{"formula": "hexagonal KLaPo2", "sg": "P63/mmc", "xc": "HSE06", "V/N [Å³ per atom]": 41.9}
{"formula": "tetragonal N3Ti2W2", "sg": "I4/mmm", "xc": "LDA", "V/N [Å³ per atom]": 10.4}